{"formula": "amorphous SiO2 with a surface OH density of 4.1 nm⁻²", "case": "band of the bend of OH bonded to Si (the higher in wavenumber of 2 such; one mode per cell) at the reacting site after the step O-H* + SiMe3Cl → O-SiMe3* + HCl, cell area 1.5 nm²", "xc": "DFT (PBEsol)", "remark": "not checked against measurements; one small patch, and a learned potential made the glass; the product may have lower forms; rough, from few k-points", "infrared intensity (per cell, summed over both in-plane directions) [km/mol]": 46}